Computed values

| Compound | Symmetry | System | Functional | P-wave modulus (AMSET input) [GPa] |
|---|---|---|---|---|
| tetragonal BiBr₆Cs₂Na | I4/m | temperature: 300, bands: hse06, carriers: holes, doping: 19 | strained cells' stresses (r²SCAN+rVV10) | 29 |